Compound  Space group  Case  Functional  Remark  Result
isolated slab with 8 metal-atom layers built from bulk ferroelectric Pca21 Hf0.5Zr0.5O2 in the (101) orientation  -  polar axis c, Hf and Zr in alternate planes, with 1 × (O²⁻ added on the positive face and O²⁻ taken off on the negative face) per 37 Å² cell  r2SCAN+rVV10  not checked against measurements; it may have no barrier to the lower form; only metastable  average bond length d_avg in cation layer 7 counted from the face on the positive side of the polarization 2.117 Å; average bond length d_avg in cation layer 8 counted from the face on the positive side of the polarization 2.040 Å
orthorhombic YF3  Pnma  Ge on Y's site  DD-RSH-CAM  the carriers may be the host's own; a charge may not be stable; the host's gap may be too wide; this method missed its lab check  (2-/3-) triple acceptor level above the valence band 11.62 eV; (2-/3-) triple acceptor level below the conduction band 1.95 eV
orthorhombic CaAuSn intermetallic  Imm2, no. 44  r2SCAN-relaxed structure, a < b < c  LAK + Boltzmann transport with a constant mean free path  not checked against measurements  transverse orbital magnetoresistance Δρ/ρ at Bλ = 100 T nm (averaged over three axes) 1.1 %; transverse orbital magnetoresistance Δρ/ρ at Bλ = 1000 T nm (averaged over three axes) 37 %; relative resistivity change from orbital motion in a longitudinal magnetic field, averaged over three axes at Bℓ = 100 T nm 0.30 %; relative resistivity change from orbital motion in a longitudinal magnetic field, averaged over three axes at Bℓ = 1000 T nm 6.2 %
TiO2 in its rutile form  -  (100) film strained 25% of the way to the lattice of RuO2, space group Pnnm, the ideal rutile cell's axes, single domain at 0 K and fixed strain  LDA  the same calculation in r2SCAN+rVV10 missed its lab check; functionals disagree on whether it's polar; undoped rutile TiO2 comes out much too soft  out-of-plane differential permittivity averaged over fields from −1 to +1 MV/cm 208; P_ind normal to the film (E = 1 MV/cm) 18.29 μC cm⁻²; out-of-plane energy storage density at 1 MV/cm 8.18 J/cm³
gas-phase dissociative electron attachment e⁻ + SiH2(OtBu) → SiH(OtBu) + H⁻  -  -  B2GP-PLYP-D3(BJ)//ωB97X-D3(BJ)  not checked against measurements  thermochemical threshold E_th(0 K) 1.82 eV
Ga2O3 with an amorphous structure  -  16 O atoms (those within 4 Å of the defect) at an O vacancy holding one H (charge -1; as H on metal; the missing O was bonded to 3 Ga; nearest metals Ga at 1.6 Å, Ga at 1.6 Å, Ga at 2.1 Å, Ga at 3.3 Å and Ga at 3.4 Å)  r2SCAN  not checked against measurements; a learned potential made the glass; metals trap two of the electrons, and in HSE06 such forms are almost never as stable as charge +1; without the cell's charged background, about 0.2 eV higher per unit of positive charge  mean O 1s ΔBE (initial state, same atoms, defective minus defect-free) -0.13 eV
substitutional N at the O site in a-InGaZnO with In:Ga:Zn = 1:4:1  -  on a host O site, original nearest neighbours Ga (1.81 Å), Ga (1.87 Å) and Zn (1.94 Å)  HSE06 (relaxed in HSE06)  a learned potential made the glass; not checked against measurements, and a related check on crystals missed; the RPA puts such levels lower in energy; one site in one model  (+/-) transition level below the conduction band 1.17 eV
cubic BN  -  interstitial H atom, charge 0, spin 1/2, about C3v symmetry, nucleus: B with 1 H at 1.31 Å and 3 N at 1.51 Å, with the most spin  r2SCAN on HSE06 geometries  -  ¹¹B nuclear quadrupole coupling eQV_zz/h -0.84 MHz; spin density integrated over the atom's Voronoi cell 0.392 electrons